r2SCAN+rVV10 run on monoclinic AuH₃SBr₃ (Pc) finished: DOS at EF with SOC = 0.06 per eV per atom
r2SCAN run on monoclinic Sn₂RhMg₂ (C2/m) finished: DOS at EF with SOC = 0.37 per eV per atom
r2SCAN run on monoclinic Sn₂PtLa (P2₁/m) finished: DOS at EF with SOC = 0.36 per eV per atom
r2SCAN run on monoclinic Sn₃V₂Ti₄C₃ (C2/c) finished: DOS at EF with SOC = 0.57 per eV per atom
r2SCAN run on tetragonal AuRh₂Ge (P4/mmm) finished: DOS at EF with SOC = 0.52 per eV per atom
r2SCAN run on orthorhombic AlAu₂Cu₃ (Cmmm) finished: DOS at EF with SOC = 0.29 per eV per atom
r2SCAN run on La5Co2Sb (I4/mcm) finished: DOS at EF with SOC = 0.46 per eV per atom
r2SCAN run on monoclinic Ga₂Au₆Y (C2/m) finished: DOS at EF with SOC = 0.36 per eV per atom
r2SCAN run on rhombohedral Sn₂Nb₃Ti₃ (R32) finished: DOS at EF with SOC = 1.26 per eV per atom
r2SCAN run on trigonal Sn₆NiMgSr₂ (P3̄m1) finished: DOS at EF with SOC = 0.56 per eV per atom
r2SCAN run on CaIn3Sn (Cmcm) finished: DOS at EF with SOC = 0.36 per eV per atom
r2SCAN run on monoclinic PtRh₂Mg₈ (C2/m) finished: DOS at EF with SOC = 0.33 per eV per atom, spin-orbit-corrected cohesive energy E_coh = 3.09 eV per atom
r2SCAN run on tetragonal Bi₄AgPd₁₅ (P4/mmm) finished: DOS at EF with SOC = 0.35 per eV per atom
r2SCAN+rVV10 run on monoclinic Cd₂UBa₂As₄ (C2/m) finished: DOS at EF with SOC = 0.24 per eV per atom
r2SCAN run on monoclinic Zr₅HfP₆ (C2/m) finished: DOS at EF with SOC = 0.44 per eV per atom, spin-orbit-corrected cohesive energy E_coh = 6.01 eV per atom
r2SCAN run on monoclinic SnGaCa₄ (C2/c) finished: DOS at EF with SOC = 0.39 per eV per atom
r2SCAN run on trigonal Ga₂Au₂AgLa (P3̄m1) finished: DOS at EF with SOC = 0.50 per eV per atom
r2SCAN run on tetragonal Sn₃PtSr (I4mm) finished: DOS at EF with SOC = 0.31 per eV per atom
r2SCAN run on Y2RhPtAl4 (Amm2) finished: DOS at EF with SOC = 0.56 per eV per atom, spin-orbit-corrected cohesive energy E_coh = 5.09 eV per atom
r2SCAN run on orthorhombic Ir₂Rh₃La₂B₄ (Fmmm) finished: DOS at EF with SOC = 0.29 per eV per atom, spin-orbit-corrected cohesive energy E_coh = 6.31 eV per atom
r2SCAN+rVV10 run on GeNbTe4 (Cmc21) finished: DOS at EF with SOC = 0.50 per eV per atom
r2SCAN run on tetragonal PtCoSi₄ (P4/mmm) finished: DOS at EF with SOC = 0.21 per eV per atom, spin-orbit-corrected cohesive energy E_coh = 5.16 eV per atom
r2SCAN run on tetragonal RuCrTa₂ (P4/mmm) finished: DOS at EF with SOC = 0.27 per eV per atom, spin-orbit-corrected cohesive energy E_coh = 6.45 eV per atom
r2SCAN run on orthorhombic SnRu₂Ce₂ (Cmmm) finished: DOS at EF with SOC = 0.70 per eV per atom